Computed values

When a C atom (in C5HF6O2; bonded to O and 2 C; one of 2 alike) of reacted hexafluoroacetylacetone (enol) (split into C5HF6O2 (on Zr) and H (on O)) on hydroxylated monoclinic ZrO2(-111), with 4.5 bridging OH per nm² (coverage 0.75 per nm²) is calculated with r2SCAN ΔSCF on r2SCAN+rVV10 geometries (remark: not checked against measurements; other products may be lower), the initial-state part of the C 1s shift (relative to C bonded to O and 2 C in gaseous Hhfac, a mean over 2 such atoms) is -0.20 eV. We ran r2SCAN ΔSCF on r2SCAN+rVV10 geometries on a C atom (in C3H9Si; bonded to 3 H and Si; one of 3 alike) of reacted SiMe3Cl (split into C3H9Si (on O) and Cl (on La)) on clean hexagonal La2O3(0001) (θ = 0.83 nm⁻²) (remark: not checked against measurements; other products may be lower) and found that its initial-state C 1s chemical shift relative to C bonded to 3 H and Si in gaseous chlorotrimethylsilane (SiMe3Cl) is -0.06 eV.